Simulation summary

At the DFT (PBE) level, K₂SnP₂ (Ibam, orthorhombic) shows a theoretical direct band gap of 1.45 eV. At the DFT (PBE) level, MnSb₂F₁₂ (P1̄, triclinic) shows a theoretical direct band gap of 1.85 eV. According to HSE06 hybrid DFT, Zr₃I₅Cl (P2₁/m, monoclinic) has a theoretical direct band gap of 0.85 eV. At the r²SCANh level, ilmenite MgTiO₃ shows a theoretical direct band gap of 5.04 eV, a mass per unit volume of 3.93 g/cc and an E_compound − E_competing phases of -19 meV atom⁻¹. When it is measured, the band gap is 3.7 eV (298 K) and the density is 4 g/cm³.